rev-vdW-DF2 predicts that Ba2CuZn [R3m] (remark: doubtful: it includes the strain energy of another functional's geometry) has a formation energy of -0.15 eV/atom.
PET-OMat-S (machine-learned potential) predicts that BaLaZn2Sn2 [P-3m1] has a formation energy of -0.59 eV/atom.
TM gives InCu2SiS4 [I-42m] (remark: doubtful: it includes the strain energy of another functional's geometry) a formation energy of -0.40 eV/atom.
BEEF-vdW gives SrCu2In2 [I4/mmm] a formation energy of -0.20 eV/atom.
DFT-PBEsol predicts that Ag2CdGeO4 [I-4] has a formation energy of -0.89 eV/atom.
optPBE-vdW predicts that Fe2CoPt6Ni3 [C2/m] has a formation energy of -0.15 eV/atom.
optB86b-vdW gives In2AlPSb2 [P3m1] (remark: doubtful: it includes the strain energy of another functional's geometry) a formation energy of -0.13 eV/atom.
RPA@r²SCAN predicts that ScCoH6 [R-3m] has a formation energy of -0.14 eV/atom.